trigonal GeZnO₂ [P3m1] was studied in DFT-LDA, where its electron effective mass equals 0.49 electron masses.